Computed values

| Formula | Case | Theory | Remark | Migration barrier in the easiest direction minus the bulk's, plus the segregation energy [eV] |
|---|---|---|---|---|
| Ir vacancy diffusion along the Σ3(112)[1-10] symmetric tilt grain boundary in CsCl-type IrAl | - | RPBE | not checked against measurements | -0.49 |
| diffusion of the Si self-interstitial along the Σ3 (112)[1-10] symmetric tilt grain boundary in fluorite CoSi2 | - | RPBE | not checked against measurements; the defect's lowest form includes an antisite, and might come apart | -2.16 |
| diffusion of the Si vacancy along the coincidence interface of Si-terminated CoSi2(111) with Si-terminated 3C-SiC(111) | matched at 9:13 surface cells, rotated by 13.9°, SiC strained by 1.5% and 1.5% | RPBE | the same calculation in r2SCAN missed its lab check; an idealized interface | -0.84 |
| diffusion of the Si vacancy along the coincidence interface of tetragonal WSi2(110) with Ti-terminated TiN(111) | matched at 4:9 surface cells, rotated by 0.2°, TiN strained by 1.2% and 0.4% | r2SCAN | this method missed its lab check; an idealized interface | 0.44 |
| diffusion of the Si vacancy along the coincidence interface of tetragonal MoSi2(110) with N-terminated TiN(111) | matched at 4:9 surface cells, rotated by 0.1°, TiN strained by 0.9% and 0.6% | RPBE | the same calculation in r2SCAN missed its lab check; an idealized interface | -0.58 |